{"compound": "In2Ag3AuNi6", "space_group": "P3m1", "system": "neutral gold-on-indium antisite defect (13-fold site), cell size N_atoms = 36", "method": "BEEF-vdW", "DOS near EF (about ±0.4 eV) [states/eV per atom]": 1.065}
{"compound": "Fe2Co5Ni5", "space_group": "C2/m", "system": "neutral H interstitial, 36-atom cell", "method": "r2SCAN meta-GGA", "DOS near EF (about ±0.4 eV) [states/eV per atom]": 0.747, "DOS spin polarization near EF [%]": -64.52, "total spin magnetic moment of the cell [Bohr magnetons]": 55.21, "highest spin magnetic moment among all atomic sites [Bohr magnetons]": 3.044}
{"compound": "Au2SmSi2", "space_group": "I4/mmm", "system": "calcium incorporated on the samarium sublattice, 1-in-5 replacement", "method": "r2SCAN meta-GGA", "DOS near EF (about ±0.4 eV) [states/eV per atom]": 0.597, "DOS spin polarization near EF [%]": 54.02, "total spin magnetic moment of the cell [Bohr magnetons]": 22.57, "highest spin magnetic moment among all atomic sites [Bohr magnetons]": 5.295}
{"compound": "CuAgS6", "space_group": "P-1", "system": "neutral vacant sulfur site (next to 2 Cu and 1 S), cell size N_atoms = 32", "method": "r2SCAN+D3(BJ)", "DOS near EF (about ±0.4 eV) [states/eV per atom]": 0.312}